Computed values

ZnAlAsSe (space group Pmm2, No. 25); HSE06 hybrid DFT; valence band complexity factor N_v*K* from HSE06: 3.1; HSE06 hole effective mass along the lightest direction: 0.15 m₀; largest principal hole effective mass (HSE06): 5.73 m₀; minimum same-k energy spacing between the topmost valence band and the next near the valence band maximum in HSE06: 0.26 eV; assured hole complexity factor calculated with the HSE06 hybrid functional: 3.0; assured m*_DOS,h (HSE06): 0.77 m₀
alpha-zirconium nitride chloride (space group Pmmn, No. 59); HSE06 hybrid DFT; valence band complexity factor N_v*K* from HSE06: 3.3; HSE06 hole effective mass along the lightest direction: 0.37 m₀; minimum same-k energy spacing between the topmost valence band and the next near the valence band maximum in HSE06: 1.00 eV; assured hole complexity factor calculated with the HSE06 hybrid functional: 2.8; assured m*_DOS,h (HSE06): 1.39 m₀
Sr₈Sb₄SeS (space group I4̄, No. 82), carriers: both; HSE06 hybrid DFT; valence band complexity factor N_v*K* from HSE06: 0.8; assured hole complexity factor calculated with the HSE06 hybrid functional: 0.8; minimum same-k energy spacing between the topmost valence band and the next near the valence band maximum in HSE06: 0.15 eV; larger of the electron and hole density-of-states effective masses (HSE06): 0.40 m₀
SiTe (silicon monotelluride) (space group Cmc2₁, No. 36); HSE06 hybrid DFT; valence band complexity factor N_v*K* from HSE06: 2.9; HSE06 hole effective mass along the lightest direction: 0.31 m₀; largest principal hole effective mass (HSE06): 2.16 m₀; minimum same-k energy spacing between the topmost valence band and the next near the valence band maximum in HSE06: 0.44 eV; assured hole complexity factor calculated with the HSE06 hybrid functional: 2.8; assured m*_DOS,h (HSE06): 1.24 m₀
Sr₃PbO₄ (space group Fmm2, No. 42); HSE06 hybrid DFT; valence band complexity factor N_v*K* from HSE06: 2.7; HSE06 hole effective mass along the lightest direction: 0.30 m₀; largest principal hole effective mass (HSE06): 2.52 m₀; minimum same-k energy spacing between the topmost valence band and the next near the valence band maximum in HSE06: 2.06 eV; assured hole complexity factor calculated with the HSE06 hybrid functional: 2.7; assured m*_DOS,h (HSE06): 0.90 m₀
Y₂AsN₃ (space group Cm, No. 8); HSE06 hybrid DFT; valence band complexity factor N_v*K* from HSE06: 4.8; HSE06 hole effective mass along the lightest direction: 0.30 m₀; largest principal hole effective mass (HSE06): 2.89 m₀; minimum same-k energy spacing between the topmost valence band and the next near the valence band maximum in HSE06: 1.57 eV; assured hole complexity factor calculated with the HSE06 hybrid functional: 2.2; assured m*_DOS,h (HSE06): 1.40 m₀
K6NaMg7H8F13 (space group Cm); HSE06 hybrid DFT; valence band complexity factor N_v*K* from HSE06: 1.8; HSE06 hole effective mass along the lightest direction: 0.64 m₀; minimum same-k energy spacing between the topmost valence band and the next near the valence band maximum in HSE06: 0.72 eV; assured hole complexity factor calculated with the HSE06 hybrid functional: 1.8; assured m*_DOS,h (HSE06): 2.30 m₀
WAs₂Te₂ (space group P3m1, No. 156); HSE06 hybrid DFT; valence band complexity factor N_v*K* from HSE06: 1.9; HSE06 hole effective mass along the lightest direction: 0.32 m₀; largest principal hole effective mass (HSE06): 13.35 m₀; minimum same-k energy spacing between the topmost valence band and the next near the valence band maximum in HSE06: 0.68 eV; assured hole complexity factor calculated with the HSE06 hybrid functional: 1.9; assured m*_DOS,h (HSE06): 0.73 m₀